Calculated properties

InGaZnO4 (space group R3m) with 6.25% Ge substitution on the In sublattice (7.7×10²⁰ cm⁻³), crystal with Ga and Zn in separate layers, periodic array of neutral dopants, at the undoped r2SCAN lattice, no spin-orbit coupling by r2SCAN (remark: not checked against measurements) => Ω_cell × rms electron–dopant matrix element M_kk′ for k and k′ 0.60 Å⁻¹ apart at 1.09 eV from the band edge 37 eV Å³